Simulation summary

Crystal, Symmetry, Functional, Bulk modulus B [GPa], measured
rhombohedral C2LiO2TaZr2, R-3m, r2SCAN meta-GGA, 167, -
Rb2K4Mg3Si3Te6Se6, Cmm2, r2SCAN+rVV10, 24, -
cubic Fe4P12Zr, Im-3, r2SCAN meta-GGA, 171, -
Sr3(BO3)2, R-3c, r2SCAN+rVV10, 86, -
hexagonal NNbOSr, P63mc, r2SCAN meta-GGA, 186, -
hexagonal Be7Os5Sm6, P63/mcm, r2SCAN meta-GGA, 105, -
triclinic As3Cs2Sb3Te, P-1, r2SCAN+rVV10, 10, -
SrSn3O7, P-1, r2SCAN meta-GGA, 151, -
litidionite (CuKNaO10Si4), -, r2SCAN meta-GGA, 49, -
tetragonal germanium disulphide, P42/nmc, r2SCAN+D4, 33, GeS2 (amorphous): bulk modulus = 13.5 GPa
trigonal Bi4Se5Te, P-3m1, r2SCAN+rVV10, 33, -
SrV11As8O35, P4, r2SCAN+U, 32, -
LiZnSiPN4, I-4, r2SCAN meta-GGA, 186, -
cubic AlNi7, Fm-3m, r2SCAN meta-GGA, 195, -
rhombohedral F15LiTa2Zn2, R-3c, r2SCAN meta-GGA, 17, -
tetragonal Hf3SSe, I4mm, r2SCAN+rVV10, 88, -